phonons alone in r2SCAN, at 300 K predicts that BaAg2SnAs (I4mm) has an electronic mean free path ℓ at T = 300 K calculated with r²SCAN of 7.3 nm.
r2SCAN+rVV10 predicts that Ba3Bi5Sb4 (P4/mmm) has a theoretical density of 8.39 g/cm3, an energy above the lowest-energy combination of other phases of 122 meV/atom, a cohesive energy per atom of 3.09 eV atom⁻¹ and an electronic density of states at the Fermi level N(E_F) of 0.53 per eV per atom.
r²SCAN predicts that LiBaIrH6 (F-43m) has a net spin moment of 0.00 μB per atom.
HSE predicts that orthorhombic Ba1 Hf2 O5 (Cmmm, orthorhombic) has a computed smallest direct band-gap energy E_g,dir of 5.06 eV.
r²SCAN predicts that hexagonal Al1 Ga1 Yb1 (P6₃mc, hexagonal) has an electrical resistivity of a square nanowire 8 nm wide at 300 K (r2SCAN) of 38.6 uOhm cm.
r2SCAN+rVV10 gives tetragonal As3 B4 O16 Sb1 (I4̄, tetragonal) an enthalpy of formation of -1.84 eV atom⁻¹.
r²SCAN predicts that tetragonal K4 S1 Se1 (P4/mmm, tetragonal) has a mean atomic volume of 35.8 Å³/atom.
r2SCAN+rVV10 gives orthorhombic F1 O1 Sc1 (Pmmn, orthorhombic) a net spin moment of 0.00 μB per atom.
r²SCAN predicts that KCuThSe3 (Cmcm) has an electronic contribution to the dielectric constant of 5.71, a min. optical phonon freq. (Γ point) of 39 cm^-1 and a highest zone-centre vibrational frequency including the LO shift of 220 cm^-1.
rev-vdW-DF2 predicts that AlI4 (P21) has an enthalpy of formation of -0.47 eV atom⁻¹.
r2SCAN+rVV10 predicts that orthorhombic Mg1 P1 Rb1 S4 (I222, orthorhombic) has an enthalpy of formation of -1.05 eV atom⁻¹.
r²SCAN predicts that orthorhombic Al2 C3 Th2 (Pnnm, orthorhombic) has an rms group velocity of electrons at the Fermi energy of 1.67 10⁵ m/s.